Calculated properties

PET-MAD-S 1.6 (machine-learned potential) run on SrInAlGe2 (P3m1) finished: bulk modulus = 51 GPa
PBEsol run on Mg2Sc2Ag3 (R-3m) finished: bulk modulus = 66 GPa
SevenNet-0 (machine-learned potential) run on CuAg3Bi2O8 (P-1) finished: bulk modulus = 105 GPa
PET-OMat-S (machine-learned potential) run on Ga13N2 (R-3m) finished: bulk modulus = 54 GPa